Calculated properties

| Compound | Space group | Case | Method | Remark | Surface energy per unit area [J/m²] |
|---|---|---|---|---|---|
| Ga<sub>2</sub>MoNb<sub>2</sub> | P4/mbm | (100) face, 6.7 Å film | r²SCAN | - | 2.59 |
| AlCu<sub>7</sub> | R-3m | (11-20) face, 6.4 Å film | PET-OMat-S (machine-learned potential) | - | 1.51 |
| Al<sub>2</sub>C | P-3m1 | (11-20) face, 7.7 Å film | HSE | doubtful: it includes the strain energy of another functional's geometry | 2.07 |
| Mg2LaAu4Zn | R-3m | (11-20) surface, 6.8 Å film | GGA-PBEsol | - | 1.00 |
| GaNiV<sub>4</sub> | Cmmm | (010) face, 6.2 Å film | LDA | doubtful: it includes the strain energy of another functional's geometry | 3.72 |
| ThAsS | P4/nmm | (100) face, 7.9 Å film | r²SCAN | - | 0.88 |
| Zn<sub>3</sub>Ta | P6<sub>3</sub>/mmc | (0001) face, 20.0 Å film | optB86b-vdW | doubtful: it includes the strain energy of another functional's geometry | 2.00 |
| GaPt<sub>2</sub>Fe | I4/mmm | (100) face, 7.8 Å film | LDA | doubtful: it includes the strain energy of another functional's geometry | 2.20 |
| Hg<sub>2</sub>U | P6/mmm | (10-10) face, 8.8 Å film | PBEsol+SOC | doubtful: the reference from which the result counts may be unsound | 1.12 |
| Pt<sub>5</sub>Ge<sub>2</sub> | C2/c | (100) face, 10.7 Å film | PET-MAD-S 1.6 (machine-learned potential) | doubtful | 1.18 |
| NbWMo2 | F-43m | (110) surface, 6.7 Å film | HSE | doubtful: it includes the strain energy of another functional's geometry | 3.39 |
| B2 RhGa | Pm-3m | (110) surface, 4.2 Å film | GAM | doubtful: it includes the strain energy of another functional's geometry | 1.66 |
| Zn<sub>2</sub>HfMg | Fm-3m | (110) face, 9.1 Å film | GGA-PBEsol | - | 1.44 |
| KAsF<sub>6</sub> | C2/m | (010) face, 7.7 Å film | r²SCAN | - | 0.09 |
| ZnRh<sub>3</sub>Nb<sub>2</sub> | P4/mmm | (110) face, 4.1 Å film | r²SCAN | - | 2.15 |
| Sc<sub>2</sub>PAs | R-3m | (11-20) face, 9.4 Å film | GGA-PBEsol | - | 1.63 |